First-principles data

Task: estimate the DFT (r2SCAN) result for vanadium at the titanium position in IrTi$_3$Zr$_2$ (R$\bar{3}$m, no. 166) (1 of 12 replaced).
Answer: density of states within about 0.4 eV of the Fermi level 1.100 states/eV per atom